First-principles data

Q: What does GGA-PBE give for a P atom occupying an O lattice site (P_O) in MnO₂ [P4₂nm] (1 out of 24) (remark: doubtful)?
A: The substitutional energy is 2.59 eV.

Task: estimate the GGA-PBE result for a Nb atom occupying a Zr lattice site (Nb_Zr) (site 2 of 2) in SnZrSSe₃ [Cm] (1 out of 6) (remark: doubtful: it includes the strain energy of another functional's geometry).
Answer: substitutional energy 2.00 eV